We ran PBEsol ΔSCF on r²SCAN geometries on a Sn atom occupying an In lattice site paired with an In monovacancy in GaInO4Zn [P2/m] (Ga and Zn ordered in rows, charge -2, on the In site with 6 O at 2.15 to 2.21 Å and the In site with 6 O at 2.17 to 2.23 Å, atom: O with 1 Zn at 1.92 Å, 1 Sn at 1.99 Å and 1 In at 2.11 Å, 2.0 Å from the defect) (remark: such values missed their lab check) and found that its oxygen 1s core-electron binding energy minus its value at the same site in the defect-free lattice is -0.92 eV and its O 1s BE shift referenced to the mean over O sites in the pristine host is -1.15 eV.